Simulation summary

| Compound | Space group | System | Method | Remark | Result | experiment |
|---|---|---|---|---|---|---|
| CoZn | Pm-3m, #221 | - | r²SCAN | - | ΔEf 0.14 eV per atom | - |
| LiAgGa2S4 | I-4 | on the lattice of LiAgGa2Se4 | r²SCAN | - | calculated VBM–CBM gap 1.94 eV | - |
| As2GaIn3P2 | P3m1, #156 | - | GGA-PBEsol | without LO-TO splitting | highest phonon wavenumber at q = 0 (without LO–TO splitting) 328 cm⁻¹ | - |
| AgAlO8Se2 | C2/m, #12 | - | r²SCAN | doubtful | directionally averaged hole effective mass (harmonic mean) 5.353 m_e | - |
| Ag5H4F | R-3m | - | SCAN | doubtful: it includes the strain energy of another functional's geometry | ΔEf 0.01 eV per atom | - |
| CsH2N | Cm, #8 | (100) in-plane biaxial strain of +2% | GGA-PBEsol | - | mean atomic volume 18.5 Å^3/atom | - |
| OSeTi2 | P-62m, #189 | - | PBEsol+DMFT | - | largest long-lived d-shell local moment in the paramagnetic state 0.063 μ_B; highest instantaneous on-site magnetic moment of the d electrons 1.538 μ_B; m*/m_band 1.281 | - |
| BaTiAs2O8 | C2/m | - | HSE | - | calculated minimum direct band gap 4.406 eV | - |
| TeZr2 | P-3m1, #164 | - | GGA-PBEsol | - | lowest q = 0 optical phonon frequency ν_opt (minus sign if imaginary) 136.2 cm⁻¹ | - |
| Hg2S3Se3Zn4 | P3m1, #156 | under uniaxial strain of -1% in the [0001] direction | GGA-PBEsol | - | lowest q = 0 optical phonon frequency ν_opt (minus sign if imaginary) 20.92 cm⁻¹ | - |
| B2FeO6Sc | R-3, #148 | - | PET-OMat-S (machine-learned potential) | not the ground state | mean atomic volume 9.8 Å^3/atom | - |
| Ag2HgGeTe4 | I-42m | - | r²SCAN | - | mass per unit volume 6.424 g/cc; mean nearest-neighbour (NN) spacing 2.694 angstrom; lattice parameter a 6.377 angstrom; length of lattice vector c 12.71 angstrom; mean bond length between the Ge site and its 4 nearest neighbours 2.628 angstrom | - |
| Cd2Mg2Se3Te | Pm, #6 | - | r²SCAN | - | calculated VBM–CBM gap 1.59 eV | - |
| NiPRh | F-43m, #216 | - | HSE | doubtful: it includes the strain energy of another functional's geometry | ΔEf -0.75 eV per atom | - |
| HfSb2 | P4/nmm | +4.5% shear strain between [110] and [001] | PET-OMAD-S (machine-learned potential) | without LO-TO splitting | highest phonon wavenumber at q = 0 (without LO–TO splitting) 204 cm⁻¹ | - |
| Ga2Ni4TiY | P-6m2, #187 | using the YScNi4Ga2 cell parameters | HSE | - | calculated VBM–CBM gap 0.00 eV | - |
| AlGa2InP4 | P3m1, #156 | using the InGa2AlAs4 cell parameters | r²SCAN | without LO-TO splitting | highest phonon wavenumber at q = 0 (without LO–TO splitting) 394 cm⁻¹ | - |
| GeLiNO | Pmmn, #59 | - | DFT-LDA | - | mean high-frequency relative permittivity 5.043; n∞ (orientational average) 2.246 | - |
| Hg4ZnSe2Te3 | R3m | - | Stillinger-Weber (force field) | - | elastic stiffness coefficient c44 15.76 GPa; polycrystalline Poisson's ratio ν (Hill average) 0.345; longitudinal acoustic velocity (polycrystalline average) 3.003 km s⁻¹; vt (polycrystal) 1.460 km s⁻¹; Debye temperature from elastic wave velocities 157.0 K | - |
| GaN4Sc2Y | C2/m, #12 | - | WC | - | calculated VBM–CBM gap 0.52 eV | - |
| NiAs-type magnesium selenide | - | (0001) in-plane biaxial strain of +0.75% | AM05 | - | calculated VBM–CBM gap 2.26 eV | unstrained MgSe (zincblende, F-43m): band gap = 4.0 eV |
| KS8 | I4/mmm, #139 | - | HSE | without LO-TO splitting | highest phonon wavenumber at q = 0 (without LO–TO splitting) 725 cm⁻¹ | - |
| F6NiW | R-3, #148 | - | PBEsol+SOC | - | largest single-site spin moment (m_max) 1.358 μ_B; largest magnitude of the atomic orbital moment μL 0.291 μ_B | - |
| AuCdNiSr | R3m, #160 | - | DFT-LDA | - | mean atomic volume 21.8 Å^3/atom | - |